Simulation summary

hafnium zirconium oxide (Hf3ZrO8) in No. 111, In incorporated on the Zr sublattice, 1/4 substitution by r2SCAN+rVV10 (remark: doubtful: it includes the strain energy of another functional's geometry) -> substitution energy 8.27 eV
rhombohedral tungsten(IV) sulfide, P incorporated on the S sublattice (site 1 of 2), 1/24 substitution by r2SCAN+D3(BJ) -> substitution energy 1.86 eV
intermetallic WMoCuAl5 in No. 123, Cr incorporated on the W sublattice, 1/4 substitution by PBEsol -> substitution energy 0.27 eV
Ge2Si3 in No. 44, Ga incorporated on the Ge sublattice (site 2 of 4), 1/12 substitution by r²SCAN (remark: doubtful) -> substitution energy 0.51 eV